DFT results

Task: estimate the B3LYP-D4/C-PCM with 12 explicit outer waters result for aqueous [GeF(OH)5]²⁻ (octahedral, singlet).
Answer: mean bond length from Ge to F 1.903 Å, mean bond length from Ge to hydroxide 1.905 Å, number of hydrogen bonds donated to the outer waters 4 and number of hydrogen bonds accepted from the outer waters 9

Q: What does B3LYP-D4/C-PCM with 12 explicit outer waters give for [GeF₅(H₂O)]− in water (octahedrally coordinated, singlet spin state)?
A: The mean bond length from Ge to F is 1.822 Å, the mean bond length from Ge to water is 1.939 Å, the number of hydrogen bonds donated to the outer waters is 2 and the number of hydrogen bonds accepted from the outer waters is 5.